DFT results

## F-modified Si(100) (13.5 F atoms/nm² added to the clean p(2×2) buckled-dimer surface), recoil ejection of SiF3 from the surface, 1.18 nm² cell, 0 K, initial velocity along the outward normal given to the whole SiF3 unit, which is anchored by 1 Si-Si bond and whose Si sits 1.24 Å below the top atom
DFT (r2SCAN) results
remark: this method missed its lab check on differences between elements' cohesive energies
frozen-atom removal energy (to take neutral SiF3 far away with every atom frozen): 3.08 eV